Simulation summary

According to PBE0-D3(BJ)//ωB97X-D3(BJ), the gas-phase dissociative electron attachment e⁻ + Al(iBu)3 → Al(iBu)2⁻ + iBu (remark: not checked against measurements) has a thermodynamic threshold (T = 0 K) of 2.26 eV. According to ωB97M-V//ωB97X-D3(BJ), the gas-phase dissociative electron attachment e⁻ + Ir(NMe2) → Ir⁻ + NMe2 (remark: not checked against measurements) has a thermodynamic threshold (T = 0 K) of 1.34 eV. According to PBE0-D3(BJ)//ωB97X-D3(BJ), the gas-phase dissociative ionization e⁻ + BH3(OMe2) → BH2(OMe2) + H⁺ + 2 e⁻ (remark: not checked against measurements) has a thermodynamic threshold (T = 0 K) of 17.81 eV. At the PBE0-D3(BJ)//ωB97X-D3(BJ) level, the gas-phase dissociative electron attachment e⁻ + SnCl4(NHMe2) → SnCl4⁻ + HNMe2 (remark: not checked against measurements) shows a thermodynamic threshold (T = 0 K) of -1.66 eV. According to B2GP-PLYP-D3(BJ)//ωB97X-D3(BJ), the gas-phase dissociative electron attachment e⁻ + Re(O)Me → ReO + CH3⁻ (remark: not checked against measurements; a ground state's spin is unsure; lacks the spin-orbit correction) has a thermodynamic threshold (T = 0 K) of 3.27 eV. At the B2GP-PLYP-D3(BJ)//ωB97X-D3(BJ) level, the F⁻ + GeI2⁺ ion-pair channel of gas-phase GeFI2 under electron impact (remark: not checked against measurements) shows a thermodynamic threshold (T = 0 K) of 8.93 eV. According to B2GP-PLYP-D3(BJ)//ωB97X-D3(BJ), the gas-phase dissociative electron attachment e⁻ + CH3CO → CMe⁻ + O (parent molecule: acetyl radical) (remark: not checked against measurements) has a thermodynamic threshold (T = 0 K) of 7.33 eV. At the PBE0-D3(BJ)//ωB97X-D3(BJ) level, the gas-phase dissociative ionization e⁻ + Rh(thd)(CO) → Rh(thd)⁺ + CO + 2 e⁻ (thd: 2,2,6,6-tetramethyl-3,5-heptanedionato) (remark: not checked against measurements) shows a thermodynamic threshold (T = 0 K) of 9.03 eV. According to ωB97M-V//ωB97X-D3(BJ), the gas-phase dissociative ionization e⁻ + Ti(NH2)2(NMe2) → Ti(NH2)(NMe2) + NH2⁺ + 2 e⁻ (remark: not checked against measurements; a structure keeps a stray imaginary mode) has a thermodynamic threshold (T = 0 K) of 15.21 eV. At the r2SCAN-D4//ωB97X-D3(BJ) level, the gas-phase ion-pair formation e⁻ + NMe2Pr → CH3NCH2CH2CH3⁺ (rearranged) + CH3⁻ + e⁻ (parent molecule: N,N-dimethylpropylamine) (remark: not checked against measurements) shows a thermodynamic threshold (T = 0 K) of 8.23 eV. At the PBE0-D3(BJ)//ωB97X-D3(BJ) level, the gas-phase dissociative electron attachment e⁻ + HfI4 → HfI3 + I⁻ (remark: not checked against measurements) shows a thermodynamic threshold (T = 0 K) of 0.76 eV. According to B2GP-PLYP-D3(BJ)//ωB97X-D3(BJ), dissociative electron attachment to gas-phase WF4Cl2 yielding Cl⁻ and WF4Cl (remark: not checked against measurements) has a thermodynamic threshold (T = 0 K) of -0.51 eV. According to ωB97M-V//ωB97X-D3(BJ), the gas-phase dissociative electron attachment e⁻ + CuMe → Cu⁻ + CH3 (remark: not checked against measurements) has a thermodynamic threshold (T = 0 K) of 1.35 eV. According to ωB97M-V//ωB97X-D3(BJ), the gas-phase dissociative ionization e⁻ + WOF2 → WF2 + O⁺ + 2 e⁻ (remark: not checked against measurements; a ground state's spin is unsure) has a thermodynamic threshold (T = 0 K) of 21.01 eV. At the r2SCAN-D4//ωB97X-D3(BJ) level, the gas-phase dissociative ionization e⁻ + MoO2Cl(NEt2) → MoO2(NEt2) + Cl⁺ + 2 e⁻ (remark: not checked against measurements) shows a thermodynamic threshold (T = 0 K) of 17.51 eV. At the B2GP-PLYP-D3(BJ)//ωB97X-D3(BJ) level, the gas-phase ion-pair formation e⁻ + OEt → MeCHO⁺ + H⁻ + e⁻ (parent molecule: ethoxyl radical) (remark: not checked against measurements; a structure keeps a stray imaginary mode) shows a thermodynamic threshold (T = 0 K) of 10.28 eV.